Calculated properties

## V5Se4 (I4/m)
HSE06 results
electronic density of states near the Fermi level (within about 0.4 eV): 0.481 states/eV per atom

## GaNb4C2P (#187)
HSE12 results
electronic density of states near the Fermi level (within about 0.4 eV): 0.284 states/eV per atom

## MnYMg14 (#187), v_Mg^0 (next to 10 Mg and 2 Y), 32-site supercell
AM05 results
electronic density of states near the Fermi level (within about 0.4 eV): 0.597 states/eV per atom
spin polarization ratio near the Fermi energy: -14.08 %
net spin magnetic moment per cell: 8.078 μ_B
maximum local spin moment: 3.727 μ_B

## BaCaGa2Si2 (P63/mmc)
r2SCAN+SOC results
electronic density of states near the Fermi level (within about 0.4 eV): 0.366 states/eV per atom

## Hf3Zr3GaSb2 (P-62m)
vdW-DF2 results
electronic density of states near the Fermi level (within about 0.4 eV): 0.487 states/eV per atom

## HfZr2Pt3Al3 (Amm2)
rMGGAC results
remark: doubtful: the cells may differ in a second way, such as a distortion that only some of them made, so their differences needn't come from the stated change
electronic density of states near the Fermi level (within about 0.4 eV): 0.567 states/eV per atom

## Ti5W3Si8 (#25), v_Si^0 (site 2 of 4), 32-site supercell
HISS+SOC results
electronic density of states near the Fermi level (within about 0.4 eV): 0.390 states/eV per atom

## AuCaBa2 (#99)
HSE06 results
electronic density of states near the Fermi level (within about 0.4 eV): 0.839 states/eV per atom

## L21 AlCo2Nb, Cd_Co, x_Cd = 25%
GAM results
electronic density of states near the Fermi level (within about 0.4 eV): 0.671 states/eV per atom
spin polarization ratio near the Fermi energy: -15.60 %
net spin magnetic moment per cell: 3.008 μ_B
maximum local spin moment: 1.383 μ_B

## Sn3Pd7Mn2 (#139), v_Pd^0 (next to 8 Pd and 6 Sn), 24-site supercell
r2SCAN+rVV10 results
electronic density of states near the Fermi level (within about 0.4 eV): 0.414 states/eV per atom
spin polarization ratio near the Fermi energy: -8.71 %
net spin magnetic moment per cell: 17.69 μ_B
maximum local spin moment: 4.287 μ_B

## Al5Mo (#15)
PBEsol results
electronic density of states near the Fermi level (within about 0.4 eV): 0.262 states/eV per atom

## Mn3GeC (#221)
PBEsol results
electronic density of states near the Fermi level (within about 0.4 eV): 0.738 states/eV per atom
spin polarization ratio near the Fermi energy: -26.71 %
maximum local spin moment: 0.892 μ_B